Calculated properties

tetragonal Nb3Au [P4/mmm], (110) facet, 11.9 Å film; GGA-PBEsol; calculated band gap 0.00 eV [observed: bulk Nb3Au (A15, Pm-3n): band gap 0 eV (a metal, no gap)]